DFT results

r2SCAN gives cadmium-doped GaAlAs2 (P-4m2) with [Cd_Ga] = 1.4×10²¹ cm⁻³ (12.5% of that sublattice) (ordered alloy at its undoped r2SCAN lattice constants, regularly spaced neutral dopants with local -42m symmetry) (remark: not checked against measurements) a mean nearest-neighbor distance of Cd of 2.588 Å, a displacement of Cd from the lattice site of 0.00 Å and a mean nearest-neighbor distance of the replaced atom in the undoped host of 2.460 Å.
r2SCAN gives AlP (F-43m) with Cd on 6.25% of the Al sites (1.5×10²¹ cm⁻³) (periodic array of neutral dopants, at the undoped r2SCAN lattice, site symmetry -43m) (remark: not checked against measurements) a mean nearest-neighbor distance of Cd of 2.517 Å, a displacement of Cd from the lattice site of 0.00 Å and a mean nearest-neighbor distance of the replaced atom in the undoped host of 2.372 Å.